DFT results

[DFT-LDA] ordered W₀.₇₅Mo₀.₂₅Si₂ in Cmmm (remark: doubtful: it includes the strain energy of another functional's geometry): E_form = -0.47 eV/atom
[MS2] niobium diarsenide in Pa-3 (remark: doubtful: it includes the strain energy of another functional's geometry): E_form = 0.17 eV/atom
[PET-MAD-S 1.6 (machine-learned potential)] Sr₃Au₂Zn₂As₄ in P-3m1: E_form = -0.93 eV/atom
[AM05] InAu₂Sb in P4/mmm (remark: doubtful: it includes the strain energy of another functional's geometry): E_form = -0.08 eV/atom
[DFT (r2SCAN)] UPdSb₂ in P4/nmm (remark: not the ground state; doubtful): E_form = -0.60 eV/atom
[rev-vdW-DF2] PBr2 in P-1: E_form = -0.51 eV/atom
[DFT (r2SCAN)] AlGaO₃ in C2/c: E_form = -2.74 eV/atom
[BEEF-vdW] Cu₂CdSnSe₃Te in Aem2 (remark: doubtful: it includes the strain energy of another functional's geometry): E_form = -0.31 eV/atom
[DFT (PBEsol)] Lu2Si2O7 in Fd-3m: E_form = -3.24 eV/atom
[r2SCAN+D3(BJ)] ordered AlI₀.₅Br₀.₅ in C2/m: E_form = -0.57 eV/atom
[DFT (r2SCAN)] SrGa6 in P4/mmm: E_form = -0.30 eV/atom
[RPA@r2SCAN] BaAsO₃ in Fm-3m: E_form = -2.09 eV/atom
[DFT (PBEsol)] ScCsSe₂ in R-3m: E_form = -1.61 eV/atom
[PET-OMat-S+D3(BJ) (machine-learned potential)] ordered Cd₀.₂₅Hg₀.₇₅S₀.₆₂₅Se₀.₃₇₅ in P3m1: E_form = -0.29 eV/atom
[DFT (PBEsol)] Sr₂IrPt₃In₄ in P-4m2: E_form = -0.55 eV/atom
[DFT (PBEsol)] CsS3Br in R3m: E_form = -0.42 eV/atom
[SevenNet-l3i5 (machine-learned potential)] TaNbPt in P4/nmm: E_form = -0.39 eV/atom
[DFT-LDA] MgZnInAl2 in I4mm (remark: doubtful: it includes the strain energy of another functional's geometry): E_form = 0.02 eV/atom
[r2SCAN+rVV10] Ag₃LaZr₂ in P4/mmm (remark: doubtful: it includes the strain energy of another functional's geometry): E_form = -0.04 eV/atom
[DFT (r2SCAN)] Pd5CuP in P4/mmm: E_form = -0.33 eV/atom
[RPA@r2SCAN] YAlI in P-3m1: E_form = -1.12 eV/atom
[DFT (PBEsol)] Co4Al3Si in R3: E_form = -0.53 eV/atom
[hybrid DFT (HSE06)] ordered LiAl₀.₅Ga₀.₅S₀.₅Se₁.₅ in P1: E_form = -1.18 eV/atom
[MACE-MPA-0 (machine-learned potential)] CaAu2Sn7 in I4/mmm: E_form = -0.18 eV/atom
[rMS-RPBEl] Ta₅BSn₃ in P6₃/mcm (remark: doubtful: it includes the strain energy of another functional's geometry): E_form = -0.14 eV/atom
[DFT (r2SCAN)] Fe₄Pt₃ in I4/mmm (remark: doubtful: it includes the strain energy of another functional's geometry): E_form = -0.26 eV/atom
[WC] ordered Sn₀.₂₅Ge₀.₇₅Se in Pmmm (remark: doubtful: it includes the strain energy of another functional's geometry): E_form = -0.27 eV/atom
[DFT (r2SCAN)] Cu₂ScAlO₄ in R-3m: E_form = -2.40 eV/atom
[PET-OMat-S (machine-learned potential)] Ta4VW5 in P4/mmm: E_form = -0.07 eV/atom
[MS-PBEl] LaNiNb₂O₇I in P4/mmm (remark: doubtful: it includes the strain energy of another functional's geometry): E_form = -2.38 eV/atom
[MACE-MPA-0+D3(BJ) (machine-learned potential)] ordered InSe₁.₂₅S₀.₇₅ in Cm, ordering with Cm symmetry, 52% of pairs unlike: E_form = -0.44 eV/atom
[DFT (PBEsol)] Cu2HgGeS4 in P1: E_form = -0.25 eV/atom